r²SCAN+rVV10 predicts that Cs2K3NaBr6 (C2/m, no. 12) has a volume of 37.6 Å³/atom.
r²SCAN predicts that Sc8Cu2Ga (C2/m, no. 12) has a volume of 21.0 Å³/atom.